First-principles data

When Ga<sub>2</sub>AlAsSb<sub>2</sub> (space group No. 44) is calculated with WC, the formation energy per atom is -0.2 eV per atom. When KSc<sub>2</sub>NbO<sub>6</sub> (space group No. 12) is calculated with MACE-MPA-0 (machine-learned potential), the lowest zone-centre optic mode frequency (negative when imaginary) is -107.1 1/cm. When Pb6S5Se (space group C2/m) is calculated with r2SCAN meta-GGA, the formation energy per atom is -0.7 eV per atom. We ran EAM (force field) on AlAu2Cu9 (space group P-3m1) and found that its atomic volume is 13 Å3/atom. We ran DFT (PBEsol) on ZrPdTe<sub>4</sub> (space group No. 164) and found that its lowest zone-centre optic mode frequency (negative when imaginary) is 30.33 1/cm, its phonon-induced electrical resistivity parallel to the basal plane at room temperature is 33.02 μΩ cm, its c-axis electron-phonon resistivity at room temperature is 58.77 μΩ cm, its λ is 0.294 and its electron MFP at room temperature is 10.92 nm. We ran HSE06 hybrid DFT on AgCdHgGaTe<sub>4</sub> (space group No. 82) and found that its calculated energy band gap is 1.0 eV. When ScRuZn2 (space group I4/mmm) is calculated with DFT (PBEsol), the resistivity ρ at 300 K is 13 μΩ cm. We ran MACE-MPA-0 (machine-learned potential) on RbCs<sub>2</sub>TeH (space group No. 123) and found that its formation energy per atom is -0.7 eV per atom. Experimentally, BaSnO3 (cubic perovskite, Pm-3m) has a highest zone-centre phonon of 723 cm⁻¹ (single crystal, LO3 mode, flux-grown, far-IR spectroscopy). We ran r2SCAN meta-GGA on BaSnO<sub>3</sub> (space group No. 63) (remark: without LO-TO splitting) and found that its highest-frequency Γ mode without LO–TO splitting is 789 1/cm. We ran HSE06 hybrid DFT on KNa<sub>2</sub>BiBr<sub>6</sub> (space group No. 146) (-0.8% biaxial strain parallel to (0001)) and found that its perpendicular strain ε<sub>⊥</sub> along the (0001) normal is 0.817 %. When Rb3Cr3Te5S (space group Cm) is calculated with DFT (PBEsol), the longitudinal wave velocity of the polycrystalline aggregate is 3.530 km/s, the transverse sound velocity v<sub>t</sub> of the polycrystalline aggregate is 1.990 km/s and the Debye temperature from elastic constants is 216.8 K. We ran DFT (PBEsol) on CoPdB<sub>2</sub> (space group No. 38) and found that its lowest zone-centre optic mode frequency (negative when imaginary) is 195.8 1/cm. When Sn4SSe2Te (space group P2/m) is calculated with HSE06 hybrid DFT, the calculated energy band gap is 0.0 eV. When K<sub>2</sub>CaH<sub>3</sub>F (space group No. 71) (-0.5% biaxial strain parallel to (001)) is calculated with DFT (PBEsol), the calculated energy band gap is 3.1 eV. We ran PET-OMat-S (machine-learned potential) on AlSc<sub>3</sub>Ru<sub>2</sub> (space group No. 123) (remark: without LO-TO splitting) and found that its highest-frequency Γ mode without LO–TO splitting is 306 1/cm. When CaPbWO<sub>6</sub> (space group No. 149) is calculated with HLE17 (remark: doubtful), the hole effective mass m<sub>h</sub>* harmonically averaged over directions is 4.432 m_0.